Li6PbZnGa4F24 (space group #149); r²SCAN+rVV10; energy of formation: -2.90 eV per atom
LuYO3 (space group #148); r2SCAN meta-GGA; volume: 14.1 Å³ per atom
Na9CaZr24N36 (space group #3); r2SCAN meta-GGA; energy of formation: -1.60 eV per atom
Ir3PdSi2(111) slab (space group #115); r2SCAN meta-GGA; surface energy: 2.17 J/m²
BaRhAl4 (space group #51); r2SCAN meta-GGA; shear modulus: 40 GPa; Young's modulus: 97 GPa
CsGaAl2Sb2Se2 (space group #119); r²SCAN+rVV10; net moment: 0.00 μB per atom
VO(AsO4)·3H2O (space group #81); r²SCAN+rVV10; energy of formation: -1.41 eV per atom
KZr30Ge6Si2N10Te4 (space group #10); r2SCAN meta-GGA; elongation of the equilibrium shape: 1.03; flatness of the equilibrium shape: 13.21; share of the equilibrium shape on its main form of face: 88 %; mean surface energy of the equilibrium shape: 0.31 J/m²; sphericity of the equilibrium shape: 0.37
ScCoRuSi (space group #216); r2SCAN meta-GGA; energy of formation: -0.63 eV per atom
W4GeSi5 (space group Pmma); r2SCAN meta-GGA; density: 11.34 g/cm³; energy above competing phases: 32 meV/atom; cohesive energy: 6.11 eV/atom; states at Fermi level: 0.12 per eV per atom
Hf2Zr5B4N4 (space group #160); r2SCAN meta-GGA; density: 8.33 g/cm³; cohesive energy: 7.07 eV/atom; states at Fermi level: 0.233 per eV per atom
CuAl2O3(OH) (space group #11); r²SCAN+D4; calculated least direct gap: 2.84 eV
CeHfO4 (space group #227); r2SCAN meta-GGA; net moment: 0.00 μB per atom
RaAcS2 (space group #166); DFT (PBEsol); bulk modulus: 61 GPa
Rb4NaCuO3 (space group #12); r²SCAN+rVV10; density: 3.66 g/cm³; energy above competing phases: 63 meV/atom; cohesive energy: 3.05 eV/atom
orthorhombic CrB(131) slab; r2SCAN meta-GGA; surface energy: 3.24 J/m²
half-Heusler ZrNiSi; HSE06 hybrid DFT; calculated band gap: 0.99 eV
rock-salt MnN (space group Fm-3m), (110) surface; r2SCAN meta-GGA; work function: 3.86 eV
SrLaPt6P2 (space group #115); r2SCAN meta-GGA; bulk modulus: 144 GPa
AgSnSbTe3 (space group P3m1); r2SCAN meta-GGA; volume: 29.8 Å³ per atom
cubic CdTe; r2SCAN meta-GGA; density: 5.65 g/cm³; energy above competing phases: -333 meV/atom; cohesive energy: 2.24 eV/atom [experiment: density = 5.86 g/cm³ (300 K), cohesive energy = 2.08 eV per atom (zincblende)]
Cu3Mg16O19 (space group #1); r²SCAN+U (remark: the magnetic order is undecided); net moment: 0.08 μB per atom
FeNiP(211) slab (space group #129); r2SCAN meta-GGA; surface energy: 1.60 J/m²
Ag4Mg14InSbTe20 (space group #82), point defect V(Ag) (q = 0); r²SCAN+rVV10; change of the net moment by a vacancy: 0.00 μB
V5B2HS (space group #140); r2SCAN meta-GGA; density: 5.94 g/cm³; cohesive energy: 5.33 eV/atom; states at Fermi level: 0.507 per eV per atom
AgMgGe22O46 (space group P-1); r2SCAN meta-GGA; energy of formation: -1.75 eV per atom
WO3 (space group #62); r²SCAN+U; energy of formation: -2.12 eV per atom [experiment: WO3 (yellow, P21/c): formation enthalpy = -200.8 kcal/mol (298 K)]
Ba16LaCu7NbTe7O48 (space group Cmmm); r²SCAN+U; bulk modulus: 121 GPa
MnAl (space group #51); r2SCAN meta-GGA; energy of formation: -0.31 eV per atom [experiment: MnAl (phase not stated): formation enthalpy = -43.4 kJ/mol]
CaBiO(CO3)F (space group Pcca); r2SCAN meta-GGA; energy of formation: -2.29 eV per atom
GdAg7HgSn3Te4Se8 (space group #1); r²SCAN+rVV10; volume: 28.7 Å³ per atom
Mg2Ge3As2Te (space group #115); r²SCAN+rVV10; net moment: 0.00 μB per atom